First-principles data

1. bare (111)-oriented platinum surface, ordered monolayer of the thiol C8H18S (R-SH → RS* + ½ H2, R = octyl), 3.75 molecules per square nanometre, with 1 in the computational cell: r2SCAN+rVV10 on rev-vdW-DF2 geometries (remark: not checked against measurements) grafting energy per molecule from the vapour onto the ungrafted surface (favourable when negative) -2.39 eV, bare-substrate work function 5.82 eV